## CuIn₂PSe₂ [I-4m2], pressurized to 4 GPa
SCAN+rVV10 results
volume: 23 Å³/atom